Calculated properties

## Pca2_1 Hf₀.₅Zr₀.₅O₂ (101) slab in vacuum (6 cation layers), polarization along the c axis, alternating Hf/Zr layers, OH⁻ added to the positive side and H⁺ to the negative side, 1 of each per 37 Å² surface cell
r2SCAN+rVV10 results
remark: not checked against measurements
Δd_1,2/d_bulk (cation layers counted from the positive-polarization face): -9.8 %
Δd_2,3/d_bulk (cation layers counted from the positive-polarization face): 2.0 %
Δd_3,4/d_bulk (cation layers counted from the positive-polarization face): -1.0 %
Δd_4,5/d_bulk (cation layers counted from the positive-polarization face): 4.7 %
Δd_5,6/d_bulk (cation layers counted from the positive-polarization face): -10.7 %

## a free-standing (100) film of 6 cation layers cut from monoclinic (P21/c) HfO2, with 2 × (O added as a peroxide) on each face per 27 Å² cell
r2SCAN+rVV10 results
remark: not checked against measurements
surface relaxation of the metal-layer spacing d_1,2 compared with the bulk crystal (first layer outermost, mean of both surfaces): 2.5 %
surface relaxation of the metal-layer spacing d_2,3 compared with the bulk crystal (first layer outermost, mean of both surfaces): 0.1 %
surface relaxation of the metal-layer spacing d_3,4 compared with the bulk crystal (first layer outermost, mean of both surfaces): 0.3 %

## free-standing ZrO₂ slab (parent phase: antipolar orthorhombic Pbca, orientation: (100), cation layers: 6), planes indexed in a 10.1 Å × 5.3 Å × 5.1 Å cell, no surface passivation, after in-plane cell relaxation, using pre-relaxation areas
r2SCAN+rVV10 results
remark: this method missed its lab check
surface relaxation of the metal-layer spacing d_1,2 compared with the bulk crystal (first layer outermost, mean of both surfaces): -2.5 %
surface relaxation of the metal-layer spacing d_2,3 compared with the bulk crystal (first layer outermost, mean of both surfaces): 0.1 %
surface relaxation of the metal-layer spacing d_3,4 compared with the bulk crystal (first layer outermost, mean of both surfaces): -0.4 %